| crystal | case | method | result |
|---|---|---|---|
| fourth intermediate in the aqueous cleavage of the Si-N bond of Si(NH2)F2-NH2 (a cluster model of silicon nitride) by HF with H3O⁺ | 3 further explicit waters, etchant at 1 mol/L, its parts already together, associative path; at this point: adduct | B3LYP-D4/C-PCM | silicon–nitrogen separation along the bond to the leaving group 1.920 angstrom; new Si–O bond length 1.826 angstrom; angle θ between the newly formed bond and the bond to the leaving group (LG) 90 ° |
| the seventh transition state in the aqueous cleavage of the Si-N bond of Si(NH2)3-N(CH3)SiH3 (a cluster model of SiCN) by acid hydrolysis with H3O⁺ | 3 further explicit waters, etchant at 1 mol/L, associative path; at this point: Si-N breaks | B3LYP-D4/C-PCM | silicon–nitrogen separation along the bond to the leaving group 2.706 angstrom; absolute value of the imaginary frequency 87 cm⁻¹ |
| third intermediate in the aqueous cleavage of the Si-N bond of SiF3-N(SiH3)2 (a cluster model of silicon nitride) by water (helped by NH4⁺) | 3 further explicit waters, etchant at 1 mol/L, associative path; at this point: adduct | B3LYP-D4/C-PCM | silicon–nitrogen separation along the bond to the leaving group 1.983 angstrom; new Si–O bond length 1.644 angstrom; angle θ between the newly formed bond and the bond to the leaving group (LG) 88 ° |
| the third transition state in the aqueous cleavage of the Si-N bond of Si(NHSiH3)(NH2)2-NHSiH3 (a cluster model of silicon nitride) by OH⁻ | 3 further explicit waters, etchant at 1 mol/L, associative path; at this point: Si-N breaks | B3LYP-D4/C-PCM | silicon–nitrogen separation along the bond to the leaving group 2.457 angstrom; absolute value of the imaginary frequency 98 cm⁻¹ |